Ac2SnTe (space group I41/amd) / r2SCAN+rVV10 / shear modulus 28 GPa / Young's modulus 71 GPa